r2SCAN meta-GGA gives SmCoC$_{2}$ (Amm2) (remark: 4f levels left out) a calculated band gap of 0.00 eV.

r²SCAN+rVV10 gives Sr$_{3}$TeS$_{2}$ (Immm) an average atomic basin volume of strontium from Bader analysis of 19.6 Å³, an average atomic basin volume of tellurium from Bader analysis of 48.5 Å³ and an average atomic basin volume of sulfur from Bader analysis of 37.8 Å³.

r2SCAN meta-GGA predicts that RuRh$_{2}$IrGa$_{4}$ (R-3m) has a Drude plasma energy ħΩ_p of 5.05 eV, a r.m.s. Fermi speed of 8.60 ×10⁵ m/s, a ρλ of 18.0 ×10⁻¹⁶ Ω m², a lowest plasma frequency ω$_{p}$ of 4.81 eV, a largest principal plasma frequency of 5.16 eV and a product of bulk resistivity and mean free path (ρ$_{0λ}$) along the optimal axis of 17.3 ×10⁻¹⁶ Ω m².

r2SCAN meta-GGA predicts that Pb$_{2}$MnSbO$_{8}$ (C2/m) has a Pb 6s orbital occupancy per atom of 0.9, a centre of gravity of the occupied Pb 6s states with respect to the Fermi energy of -8.45 eV, a Pb 6p orbital occupancy per atom of 0.9, a centre of gravity of the occupied Pb 6p states with respect to the Fermi energy of -4.99 eV, a Mn 3d orbital occupancy per atom of 4.9 and a centre of gravity of the occupied Mn 3d states with respect to the Fermi energy of -3.32 eV.

r2SCAN meta-GGA gives Ti$_{3}$Ir$_{3}$Ge$_{2}$Si (P-62m) a DOS at the Fermi level (SOC included) of 0.74 per eV per atom.

r²SCAN shifted to the HSE06 gap predicts that Cs$_{4}$Ca$_{3}$F$_{10}$ (I4/mmm) has a long-wavelength refractive index of 1.50, a high-frequency dielectric constant of 2.26, a RI at 589 nm of 1.51, a static electronic birefringence of 0.002, a birefringence at 589 nm of 0.002 and an Abbe's number of 87.

r2SCAN meta-GGA predicts that double perovskite Sr$_{2}$YOsO$_{6}$ has an electron effective mass m$_{e}$* along the b direction of 0.58 m0 and an a-axis electron effective mass of 0.70 m0.

r²SCAN+rVV10 gives trigonal Cs$_{3}$Sb$_{2}$Cl$_{9}$ (P-3m1) an antimony electric field gradient (V$_{zz}$) of -5.43 ×10²¹ V/m², a Sb-site field-gradient asymmetry parameter of 0.00, a Sb quadrupolar coupling magnitude of 71.3 MHz and a highest NQR transition frequency for Sb of 21.4 MHz.

r2SCAN meta-GGA predicts that Ag6SnF12 (R-3) has an elastic constant C$_{15}$ of -1.2 GPa.

r²SCAN+rVV10 predicts that C$_{9}$H$_{10}$ClN$_{3}$O$_{5}$Ru (P-1) has a minimum N–H interatomic distance of 1.02 angstrom, a minimum O–H interatomic distance of 1.03 angstrom, a minimum C–H interatomic distance of 1.08 angstrom, a minimum C–O interatomic distance of 1.15 angstrom, a minimum C–N interatomic distance of 1.29 angstrom and a minimum Ru–C interatomic distance of 1.85 angstrom.

r2SCAN meta-GGA predicts that FeCo2GaN (P4/mmm) has a Drude plasma energy ħΩ_p of 2.70 eV, a r.m.s. Fermi speed of 2.79 ×10⁵ m/s, a ρλ of 19.9 ×10⁻¹⁶ Ω m², a lowest plasma frequency ω$_{p}$ of 2.67 eV, a largest principal plasma frequency of 2.71 eV and a product of bulk resistivity and mean free path (ρ$_{0λ}$) along the optimal axis of 19.6 ×10⁻¹⁶ Ω m².

r²SCAN+rVV10 predicts that Li4IBrCl2 (Pmn21) has an energy separation between the two highest valence bands of 0.00 eV.

r2SCAN meta-GGA predicts that MgCu$_{6}$Zn$_{5}$ (Cmmm) has a minimum Cu–Zn interatomic distance of 2.48 angstrom and a minimum Mg–Cu interatomic distance of 2.59 angstrom.

r2SCAN meta-GGA predicts that YZr2Co2 (I4/mmm) has a PDOS(E$_{F}$) of yttrium 4d orbitals per eV per atom of Y of 0.49, a PDOS(E$_{F}$) of zirconium 4d orbitals per eV per atom of Zr of 0.47 and a PDOS(E$_{F}$) of cobalt 3d orbitals per eV per atom of Co of 0.38.

r2SCAN meta-GGA predicts that Sr$_{2}$Ir$_{3}$ZnSi$_{4}$ (P-4m2) has a strontium electric field gradient (V$_{zz}$) of 3.41 ×10²¹ V/m², a Sr-site field-gradient asymmetry parameter of 0.61, a Sr quadrupolar coupling magnitude of 25.1 MHz, a highest NQR transition frequency for Sr of 4.06 MHz, a zinc electric field gradient (V$_{zz}$) of 1.13 ×10²¹ V/m² and a Zn-site field-gradient asymmetry parameter of 0.00.

r2SCAN meta-GGA predicts that YbNiGa (Pnma) has a Ga quadrupolar coupling magnitude of 16.3 MHz and a highest NQR transition frequency for Ga of 8.79 MHz.